Simulation summary

## monoclinic ordered In0.5AlGa0.5O3 in No. 8
r²SCAN+rVV10 results
V/N: 10.7 Å³/atom

## monoclinic ordered In0.5Al0.25Ga0.25Se in No. 5
vdW-DF2 results
V/N: 32.6 Å³/atom